Calculated properties

At the DFT (r2SCAN) level, hexagonal CSSc2 (P63/mmc) shows a mass per unit volume of 3.62 g/cc, a cohesive energy of 6.20 eV atom⁻¹ and a N(EF) of 0.015 per eV per atom. According to rev-vdW-DF2, monoclinic SbTe4 (P21/m) has a mass per unit volume of 6.48 g/cc, an E_compound − E_competing phases of 32 meV per atom and a N(EF) of 0.36 per eV per atom. According to DFT (r2SCAN), monoclinic Sb3Se6Y (P21/m) has a mass per unit volume of 5.34 g/cc, an E_compound − E_competing phases of 14 meV per atom and a cohesive energy of 3.44 eV atom⁻¹. At the DFT (r2SCAN) level, rhombohedral H6P6Si22Zn (R-3) shows a mass per unit volume of 1.98 g/cc and a cohesive energy of 3.96 eV atom⁻¹. At the DFT (r2SCAN) level, monoclinic Ag2K3 (C2/c) shows a mass per unit volume of 2.91 g/cc, an E_compound − E_competing phases of 67 meV per atom, a cohesive energy of 1.59 eV atom⁻¹ and a N(EF) of 0.35 per eV per atom. At the DFT (r2SCAN) level, trigonal Bi4CsHf3Sb (P3m1) shows a mass per unit volume of 8.85 g/cc, an E_compound − E_competing phases of 51 meV per atom, a cohesive energy of 3.84 eV atom⁻¹ and a N(EF) of 0.50 per eV per atom. According to DFT (r2SCAN), hexagonal BiMg3N (P63/mmc) has a mass per unit volume of 5.55 g/cc, an E_compound − E_competing phases of 22 meV per atom, a cohesive energy of 3.06 eV atom⁻¹ and a N(EF) of 0.00 per eV per atom. According to DFT (r2SCAN), Cs3Li2ScF8 (P-3m1) has a mass per unit volume of 4.03 g/cc, an E_compound − E_competing phases of 40 meV per atom and a cohesive energy of 4.56 eV atom⁻¹. According to r2SCAN+rVV10, trigonal LiTe4Ti2 (P-3m1) has a mass per unit volume of 5.78 g/cc, an E_compound − E_competing phases of 13 meV per atom, a cohesive energy of 3.98 eV atom⁻¹ and a N(EF) of 0.54 per eV per atom. According to DFT (r2SCAN), orthorhombic PdTeTl (Pnma) has a mass per unit volume of 9.05 g/cc, a cohesive energy of 3.08 eV atom⁻¹ and a N(EF) of 0.369 per eV per atom. At the r2SCAN+rVV10 level, monoclinic As2RuSb2 (P21/c) shows a mass per unit volume of 7.47 g/cc, an E_compound − E_competing phases of 222 meV per atom, a cohesive energy of 3.73 eV atom⁻¹ and a N(EF) of 0.47 per eV per atom. According to r2SCAN+rVV10, triclinic Na2O12Pt3Sb2 (P-1) has a mass per unit volume of 7.54 g/cc, an E_compound − E_competing phases of 64 meV per atom and a cohesive energy of 4.40 eV atom⁻¹. At the DFT (r2SCAN) level, trigonal Ca3N4Ta2 (P-3m1) shows a mass per unit volume of 7.02 g/cc, an E_compound − E_competing phases of 118 meV per atom, a cohesive energy of 5.80 eV atom⁻¹ and a N(EF) of 0.42 per eV per atom. According to DFT (r2SCAN), cubic Nb3Re (Pm-3n) has a mass per unit volume of 11.17 g/cc, an E_compound − E_competing phases of 69 meV per atom, a cohesive energy of 6.87 eV atom⁻¹ and a N(EF) of 0.81 per eV per atom. According to r2SCAN+rVV10, NdAsSe (P21/m) has a mass per unit volume of 6.79 g/cc and an E_compound − E_competing phases of -84 meV per atom. According to DFT (r2SCAN), rhombohedral C2CaMgO3Zr3 (R3m) has a mass per unit volume of 5.48 g/cc, a cohesive energy of 6.65 eV atom⁻¹ and a N(EF) of 0.131 per eV per atom. According to SCAN, orthorhombic Be4GeSi (Cmmm) has a mass per unit volume of 2.58 g/cc and a N(EF) of 0.10 per eV per atom. According to DFT (r2SCAN), tetragonal O4Sn3 (P42/mbc) has a mass per unit volume of 5.95 g/cc and a cohesive energy of 4.59 eV atom⁻¹. At the r2SCAN+U level, monoclinic Co2GeO8PPbTl (P21) shows a mass per unit volume of 5.93 g/cc. At the DFT-PBEsol level, Ba2TiO4 (Fmm2) shows a mass per unit volume of 6.13 g/cc and an E_compound − E_competing phases of -12 meV per atom. When Ba2TiO4 (P21/c) is measured, the density is 5.3 g/cm³ (pycnometric). According to r2SCAN+rVV10, WSe2 (P63mc) has a mass per unit volume of 9.14 g/cc, an E_compound − E_competing phases of -613 meV per atom and a cohesive energy of 5.21 eV atom⁻¹. In the lab, WSe2 (P63/mmc) shows a cohesive energy of 5.13 eV per atom (heats of formation). In the lab, WSe2 (hexagonal, P63/mmc) shows a density of 9.2 g/cm³ (298 K). According to r2SCAN+rVV10, orthorhombic AgAlRb2Sb2 (Ibam) has a mass per unit volume of 4.44 g/cc and a cohesive energy of 2.78 eV atom⁻¹. According to DFT (r2SCAN), trigonal Ir2P2Sr (P3221) has a mass per unit volume of 9.54 g/cc, an E_compound − E_competing phases of -100 meV per atom and a cohesive energy of 5.60 eV atom⁻¹. According to r2SCAN+U, VWO4 (C2/m) has a mass per unit volume of 6.54 g/cc and an E_compound − E_competing phases of 56 meV per atom.